Computed values

According to MS-PBEl, orthorhombic As1 F5 K1 O1 Rb1 [Imm2, no. 44] has an excess enthalpy over a mechanical mixture of I4mm Rb2AsOF5 and I4mm K2AsOF5 of 2.970 meV per atom.